DFT results

We ran r2SCAN+rVV10 on the Mössbauer signal from 197Au nuclei in AuBa6Pd2 (C2/m) and found that its quadrupole splitting (Au) is 0.40 mm/s, its field gradient Vzz (Au) is 3.31 ×10²¹ V/m² and its field gradient's asymmetry (Au) is 0.94.
When the Mössbauer signal from 193Ir nuclei in BIr (P4/nmm) is calculated with r2SCAN, the quadrupole splitting (Ir) is 0.25 mm/s, the field gradient Vzz (Ir) is 1.64 ×10²¹ V/m² and the field gradient's asymmetry (Ir) is 0.00.
When the Mössbauer signal from 197Au nuclei in AuBr6IRb2 (P2_1/c) is calculated with r2SCAN+rVV10, the quadrupole splitting (Au) is 0.55 mm/s, the field gradient Vzz (Au) is 5.14 ×10²¹ V/m² and the field gradient's asymmetry (Au) is 0.07.
We ran r2SCAN on the Mössbauer signal from 197Au nuclei in Au6Ba2La (P6/mmm) and found that its quadrupole splitting (Au) is 3.16 mm/s, its field gradient Vzz (Au) is 29.3 ×10²¹ V/m² and its field gradient's asymmetry (Au) is 0.34.
When the Mössbauer signal from 197Au nuclei in AuBr6HgNa2 (P1) is calculated with r2SCAN+rVV10, the quadrupole splitting (Au) is 0.83 mm/s, the field gradient Vzz (Au) is 7.84 ×10²¹ V/m² and the field gradient's asymmetry (Au) is 0.05.
When the 193Ir Mössbauer spectrum of Ba3LuRuIrO9 (P63mc) is calculated with r2SCAN, the quadrupole splitting (Ir) is 5.95 mm/s, the field gradient Vzz (Ir) is 38.5 ×10²¹ V/m² and the field gradient's asymmetry (Ir) is 0.10.
When the Mössbauer signal from 193Ir nuclei in IrO6SrTi (P312) is calculated with r2SCAN, the quadrupole splitting (Ir) is 0.32 mm/s, the field gradient Vzz (Ir) is 1.99 ×10²¹ V/m² and the field gradient's asymmetry (Ir) is 0.43.
We ran r2SCAN on the Mössbauer signal from 197Au nuclei in AlAu2MgSc2Zn2 (P-4m2) and found that its quadrupole splitting (Au) is 0.24 mm/s, its field gradient Vzz (Au) is 2.17 ×10²¹ V/m² and its field gradient's asymmetry (Au) is 0.38.
When the Mössbauer signal from 197Au nuclei in AuGa5Sr2 (Cmcm) is calculated with r2SCAN, the quadrupole splitting (Au) is 4.10 mm/s, the field gradient Vzz (Au) is 38.3 ×10²¹ V/m² and the field gradient's asymmetry (Au) is 0.22.
We ran r2SCAN on the 193Ir Mössbauer spectrum of Ni4IrPt5 (P4/mmm) and found that its quadrupole splitting (Ir) is 0.24 mm/s, its field gradient Vzz (Ir) is 1.53 ×10²¹ V/m² and its field gradient's asymmetry (Ir) is 0.00.
We ran r2SCAN on the 193Ir Mössbauer spectrum of PdIrVO6 (P-31c) and found that its quadrupole splitting (Ir) is -0.84 mm/s, its field gradient Vzz (Ir) is -5.44 ×10²¹ V/m² and its field gradient's asymmetry (Ir) is 0.00.
We ran r2SCAN on the Mössbauer signal from 197Au nuclei in AlAuZr (P6_3mc) and found that its quadrupole splitting (Au) is 0.79 mm/s, its field gradient Vzz (Au) is 7.44 ×10²¹ V/m² and its field gradient's asymmetry (Au) is 0.00.
When the 193Ir Mössbauer spectrum of Rb4IrSbCl12 (P4/mmm) is calculated with r2SCAN+rVV10, the quadrupole splitting (Ir) is -0.97 mm/s, the field gradient Vzz (Ir) is -6.29 ×10²¹ V/m² and the field gradient's asymmetry (Ir) is 0.00.
We ran r2SCAN on the Mössbauer signal from 197Au nuclei in AuCaSi2 (P2_1/m) and found that its quadrupole splitting (Au) is 2.84 mm/s, its field gradient Vzz (Au) is 23.5 ×10²¹ V/m² and its field gradient's asymmetry (Au) is 0.94.
We ran r2SCAN on the Mössbauer signal from 197Au nuclei in AuLa2Ni3Sn4 (P-4m2) and found that its quadrupole splitting (Au) is -0.67 mm/s, its field gradient Vzz (Au) is -6.36 ×10²¹ V/m² and its field gradient's asymmetry (Au) is 0.00.
We ran r2SCAN on the Mössbauer signal from 193Ir nuclei in IrLaZn11 (C2/m) and found that its quadrupole splitting (Ir) is -0.58 mm/s, its field gradient Vzz (Ir) is -3.77 ×10²¹ V/m² and its field gradient's asymmetry (Ir) is 0.20.